Computed values

| compound | symmetry | system | functional | remark | result | expt. |
|---|---|---|---|---|---|---|
| Tl2TiBr6 | C2/m | - | DFT (r2SCAN) | - | electron band mass 1.85 m₀ | - |
| AgCaAsO4 | I-4 | - | hybrid DFT (HSE06) | - | computed Eg^dir 3.919 eV | - |
| TaCo2Cu | Immm | - | DFT (r2SCAN) | - | volume per atom 12 Å3/atom | - |
| Be2CdSSe2 | Cmc21 | in the unit cell of Be2ZnSSe2 | DFT (PBEsol) | without LO-TO splitting | top zone-centre optical mode 607 cm-1 | - |
| CuPt-ordered InAlP2 | R3m | at 6 GPa | DFT (PBEsol) | - | computed Eg^dir 1.938 eV | Al0.5In0.5P (alloy, F-43m): smallest direct gap = 2.61 eV (film, 6e+17 carriers per cm³, p-type cladding layer in laser structure, photoreflectance) |
| TiSiO4 | I-4 | - | hybrid DFT (HSE06) | - | computed Eg^dir 6.121 eV | - |
| Sr2AuP | Fm-3m | - | rMS-RPBEl | - | orientationally averaged effective hole mass (harmonic average) 0.186 m₀ | - |
| AuCuGa2Te3Se | Cm | - | WC | doubtful: it includes the strain energy of another functional's geometry | ΔH_mix relative to AuCuGa2Te4 (I-42m) and AuCuGa2Se4 (I-42m) 9.448 meV/atom | - |